DFT results

Task: estimate the HSE06 ΔSCF on r²SCAN+rVV10 geometries result for an O atom (in HMoO3; bonded to Mo; accepting an H bond from O) of the adsorbed product of the step O-MoO2Cl* + H2O → O-MoO2(OH)* + HCl (earlier: MoO2Cl2 binds at O-H and loses Cl as HCl) on non-crystalline InGaZnO4 carrying 6.9 OH per nm² of surface (coverage 0.86 per nm²) (remark: not checked against measurements; one small patch, and a learned potential made the glass; the surface is metastable, as it has a lower form; the product may have lower forms).
Answer: ΔE_B(O 1s) relative to Mo-bonded O in MoO2Cl2 gas -2.26 eV